{"formula": "orthorhombic Ga2NiCa", "sg": "Cmcm", "xc": "DFT (r2SCAN)", "average 700–1350 nm optical absorption per particle volume for a small spherical nanoparticle in water [μm² per μm³]": 4.9, "average 400–700 nm optical absorption per particle volume for a small spherical nanoparticle in water [μm² per μm³]": 24.2}
{"formula": "tetragonal RuReW5Ta3", "sg": "P4mm", "case": "wavelength: 633, thickness: 10", "xc": "DFT-PBE", "average 700–1350 nm optical absorption per particle volume for a small spherical nanoparticle in water [μm² per μm³]": 3.5, "mean interband contribution to Im ε between 800 and 2500 nm": 61.5}
{"formula": "cubic Tc2WZr", "sg": "Fm-3m", "xc": "DFT (r2SCAN)", "average 700–1350 nm optical absorption per particle volume for a small spherical nanoparticle in water [μm² per μm³]": 2.8, "average 400–700 nm optical absorption per particle volume for a small spherical nanoparticle in water [μm² per μm³]": 7.0}
{"formula": "BaPdIn2", "sg": "Cmcm", "xc": "DFT (r2SCAN)", "average 700–1350 nm optical absorption per particle volume for a small spherical nanoparticle in water [μm² per μm³]": 6.9, "average 400–700 nm optical absorption per particle volume for a small spherical nanoparticle in water [μm² per μm³]": 21.9}
{"formula": "cubic PdMo4Nb3", "sg": "Im-3m", "case": "wavelength: 633, thickness: 10", "xc": "DFT (r2SCAN)", "average 700–1350 nm optical absorption per particle volume for a small spherical nanoparticle in water [μm² per μm³]": 2.9, "mean interband contribution to Im ε between 800 and 2500 nm": 80.0}
{"formula": "HfIrSn4", "sg": "P4/nbm", "xc": "DFT (r2SCAN)", "average 700–1350 nm optical absorption per particle volume for a small spherical nanoparticle in water [μm² per μm³]": 5.3, "average 400–700 nm optical absorption per particle volume for a small spherical nanoparticle in water [μm² per μm³]": 11.1}
{"formula": "rhombohedral SnSb2Te", "sg": "R-3m", "xc": "DFT (r2SCAN)", "average 700–1350 nm optical absorption per particle volume for a small spherical nanoparticle in water [μm² per μm³]": 1.2, "average 400–700 nm optical absorption per particle volume for a small spherical nanoparticle in water [μm² per μm³]": 5.8}
{"formula": "PtGaAl", "sg": "P4/nmm", "xc": "DFT (r2SCAN)", "average 700–1350 nm optical absorption per particle volume for a small spherical nanoparticle in water [μm² per μm³]": 1.6, "average 400–700 nm optical absorption per particle volume for a small spherical nanoparticle in water [μm² per μm³]": 35.4}
{"formula": "tetragonal YSbSe", "sg": "P4/nmm", "xc": "DFT (r2SCAN)", "average 700–1350 nm optical absorption per particle volume for a small spherical nanoparticle in water [μm² per μm³]": 6.3, "average 400–700 nm optical absorption per particle volume for a small spherical nanoparticle in water [μm² per μm³]": 18.8}
{"formula": "orthorhombic ZnPdZr4", "sg": "Cmmm", "xc": "DFT (r2SCAN)", "average 700–1350 nm optical absorption per particle volume for a small spherical nanoparticle in water [μm² per μm³]": 4.3, "average 400–700 nm optical absorption per particle volume for a small spherical nanoparticle in water [μm² per μm³]": 14.1}
{"formula": "cubic Y2C (yttrium hypocarbide)", "sg": "Fd-3m", "xc": "r2SCAN+rVV10", "average 700–1350 nm optical absorption per particle volume for a small spherical nanoparticle in water [μm² per μm³]": 7.9, "average 400–700 nm optical absorption per particle volume for a small spherical nanoparticle in water [μm² per μm³]": 19.2}
{"formula": "orthorhombic NiSrGe", "sg": "Pnma", "xc": "DFT (r2SCAN)", "average 700–1350 nm optical absorption per particle volume for a small spherical nanoparticle in water [μm² per μm³]": 8.1, "average 400–700 nm optical absorption per particle volume for a small spherical nanoparticle in water [μm² per μm³]": 25.9}
{"formula": "TiIr3B", "sg": "Pm-3m", "xc": "DFT (r2SCAN)", "average 700–1350 nm optical absorption per particle volume for a small spherical nanoparticle in water [μm² per μm³]": 4.8, "average 400–700 nm optical absorption per particle volume for a small spherical nanoparticle in water [μm² per μm³]": 6.1}
{"formula": "hexagonal Ga3Rh4SrGe3", "sg": "P-6m2", "xc": "DFT (r2SCAN)", "average 700–1350 nm optical absorption per particle volume for a small spherical nanoparticle in water [μm² per μm³]": 4.2, "average 400–700 nm optical absorption per particle volume for a small spherical nanoparticle in water [μm² per μm³]": 21.2}
{"formula": "trigonal CdSb7As", "sg": "P3m1", "xc": "r2SCAN+rVV10", "average 700–1350 nm optical absorption per particle volume for a small spherical nanoparticle in water [μm² per μm³]": 2.3, "average 400–700 nm optical absorption per particle volume for a small spherical nanoparticle in water [μm² per μm³]": 7.3}